Calculated properties

β-BrNZr / r2SCAN+rVV10 / total magnetic moment per atom: 0.00 μB/atom